{"compound": "Ga4AlP4As", "space_group": "Cm", "system": "neutral Ga vacancy (site 3 of 4), 30-atom cell, from the pure elements", "method": "DFT (PBEsol)", "formation energy [eV]": 4.37}
{"compound": "TiN", "system": "neutral Hᵢ, supercell of 32 atoms, under nitrogen-rich conditions", "method": "r2SCAN meta-GGA", "remark": "doubtful: it includes the strain energy of another functional's geometry", "formation energy [eV]": 2.52}
{"compound": "Al₃PAs₂", "space_group": "#119", "system": "neutral v_As, 54-atom cell, μi = μi(pure element)", "method": "DFT (PBEsol)", "formation energy [eV]": 3.83}
{"compound": "CoNiSi₄", "space_group": "#123", "system": "neutral v_Ni, 24-atom cell, μi = μi(pure element)", "method": "DFT (PBEsol)", "formation energy [eV]": 2.72}
{"compound": "BiTe", "space_group": "#164", "system": "neutral v_Bi (site 1 of 3), supercell of 36 atoms, under tellurium-rich conditions", "method": "SevenNet-l3i5 (machine-learned potential)", "remark": "doubtful: it includes the strain energy of another functional's geometry", "formation energy [eV]": 0.28}
{"compound": "Ti₉WGe₆", "space_group": "#38", "system": "neutral v_Ge (site 4 of 4), 32-atom cell, μi = μi(pure element)", "method": "DFT (PBEsol)", "remark": "doubtful: it includes the strain energy of another functional's geometry", "formation energy [eV]": 3.88}
{"compound": "NbMoTe4", "space_group": "P-6m2", "system": "neutral Te vacancy (next to 3 Nb), 24-atom cell, from the pure elements", "method": "PET-OMAD-S (machine-learned potential)", "remark": "doubtful: it includes the strain energy of another functional's geometry", "formation energy [eV]": 2.51}
{"compound": "ordered W₀.₇₅Mo₀.₂₅S₂", "space_group": "#44", "system": "neutral v_W (site 1 of 2), 24-atom cell, μi = μi(pure element)", "method": "rev-vdW-DF2", "remark": "doubtful: it includes the strain energy of another functional's geometry", "formation energy [eV]": 5.91}
{"compound": "In5Ga2P7", "space_group": "Cm", "system": "neutral In vacancy (site 3 of 3), 28-atom cell, from the pure elements", "method": "DFT (PBEsol)", "formation energy [eV]": 3.85}
{"compound": "SnGe₃Si₂N₈", "space_group": "#6", "system": "neutral v_Ge (site 2 of 3), 28-atom cell, μi = μi(pure element)", "method": "LAK", "remark": "doubtful: it includes the strain energy of another functional's geometry", "formation energy [eV]": 8.58}
{"compound": "GeSi3", "space_group": "Pm", "system": "neutral Si vacancy (site 9 of 9), 24-atom cell, Ge-rich", "method": "WC", "remark": "doubtful: it includes the strain energy of another functional's geometry", "formation energy [eV]": 2.93}
{"compound": "MgBC", "space_group": "#187", "system": "neutral v_B, 36-atom cell, μi = μi(pure element)", "method": "DFT (PBEsol)", "formation energy [eV]": 1.89}
{"compound": "Li2AgIn", "space_group": "F-43m", "system": "neutral Ag vacancy, 32-atom cell, from the pure elements", "method": "BLYP", "remark": "doubtful: it includes the strain energy of another functional's geometry", "formation energy [eV]": 0.91}
{"compound": "In₂AlP₂As", "space_group": "#164", "system": "neutral v_As, 24-atom cell, μi = μi(pure element)", "method": "MACE-MPA-0 (machine-learned potential)", "formation energy [eV]": 0.05}
{"compound": "BaPtSb", "space_group": "#187", "system": "neutral v_Sb, 24-atom cell, μi = μi(pure element)", "method": "LAK", "remark": "doubtful: it includes the strain energy of another functional's geometry", "formation energy [eV]": 2.33}
{"compound": "HfTi₅N₆", "space_group": "#12", "system": "neutral Hᵢ, 24-atom cell, μi = μi(pure element)", "method": "PET-OMat-S (machine-learned potential)", "formation energy [eV]": 2.00}
{"compound": "ordered In₀.₅Ga₀.₅As", "space_group": "#6", "system": "neutral Asᵢ, 32-atom cell, μi = μi(pure element)", "method": "DFT (PBEsol)", "formation energy [eV]": 2.29}
{"compound": "Ge₄SnSiN₈", "space_group": "#1", "system": "neutral Si_Ge (site 3 of 4), 28-atom cell, μi = μi(pure element)", "method": "DFT (PBE)", "formation energy [eV]": -2.28}
{"compound": "HfO2", "space_group": "Pca21", "system": "neutral O vacancy (3-fold site), 24-atom cell, Hf-rich", "method": "r2SCAN meta-GGA", "remark": "doubtful: it includes the strain energy of another functional's geometry", "formation energy [eV]": 1.17}
{"compound": "ZnSiPAs", "space_group": "#160", "system": "neutral As_Zn, 28-atom cell, μi = μi(pure element)", "method": "revPBE+D3(BJ)", "remark": "doubtful: it includes the strain energy of another functional's geometry", "formation energy [eV]": 2.04}
{"compound": "B1 PbTe", "system": "neutral v_Te, supercell of 32 atoms, under tellurium-rich conditions", "method": "DFT-LDA", "formation energy [eV]": 2.13}
{"compound": "rhombohedral CrCl₃", "system": "neutral v_Cl, supercell of 32 atoms, under chromium-rich conditions", "method": "r2SCAN+rVV10", "remark": "doubtful: it includes the strain energy of another functional's geometry", "formation energy [eV]": 1.05}
{"compound": "ordered Sb₂S₁.₅Te₁.₅", "space_group": "#8", "system": "neutral v_S (site 2 of 3), 30-atom cell, μi = μi(pure element)", "method": "PET-OMAD-S+D3(BJ) (machine-learned potential)", "formation energy [eV]": 1.69}
{"compound": "Zr₅CuSn₃", "space_group": "#193", "system": "neutral v_Sn, 36-atom cell, μi = μi(pure element)", "method": "MACE-MPA-0 (machine-learned potential)", "formation energy [eV]": 3.57}
{"compound": "Ge7Si5", "space_group": "P1", "system": "neutral H interstitial, 24-atom cell, Si-rich", "method": "DFT (PBE)", "formation energy [eV]": 1.39}
{"compound": "ordered MoS₁.₂₅Se₀.₇₅", "space_group": "#156", "system": "neutral S_Mo (site 4 of 4), 36-atom cell, μi = μi(pure element)", "method": "PBE+D3(BJ)", "formation energy [eV]": 5.60}
{"compound": "ordered Mg₀.₅Cd₀.₅S", "space_group": "#166", "system": "neutral v_Mg, 28-atom cell, μi = μi(pure element)", "method": "DFT-LDA", "remark": "doubtful: it includes the strain energy of another functional's geometry", "formation energy [eV]": 4.99}
{"compound": "MgO", "space_group": "Fm-3m", "system": "neutral F interstitial, 54-atom cell, Mg-rich", "method": "AM05", "remark": "doubtful: it includes the strain energy of another functional's geometry", "formation energy [eV]": 2.83}
{"compound": "ordered InAs₀.₄Sb₀.₆", "space_group": "#8", "system": "neutral v_In (site 4 of 5), 30-atom cell, μi = μi(pure element)", "method": "SevenNet-l3i5+D3(BJ) (machine-learned potential)", "formation energy [eV]": 1.06}
{"compound": "TiWAlC", "space_group": "#164", "system": "neutral v_W, 32-atom cell, μi = μi(pure element)", "method": "MACE-MPA-0 (machine-learned potential)", "formation energy [eV]": 2.01}
{"compound": "Ga₂AlP₃", "space_group": "#156", "system": "neutral Gaᵢ, 36-atom cell, μi = μi(pure element)", "method": "DFT (PBE)", "remark": "doubtful: it includes the strain energy of another functional's geometry", "formation energy [eV]": 3.02}
{"compound": "HfSnS₂Se₂", "space_group": "#10", "system": "neutral S_Sn, 24-atom cell, μi = μi(pure element)", "method": "PET-MAD-S 1.6+D3(BJ) (machine-learned potential)", "formation energy [eV]": 2.85}